Computed values

According to optB88-vdW on rev-vdW-DF2 geometries, an ordered monolayer of the alkyne C14H26 (R-C≡CH → RCC* + ½ H2, R = dodecyl) on bare Mo(110) surface (coverage 4.77 molecules nm⁻², 1 per surface cell) (remark: this kind of calculation missed its lab check; such changes were mostly too negative; noisy by about 0.05 eV) has a change in work function on coating of -0.81 eV.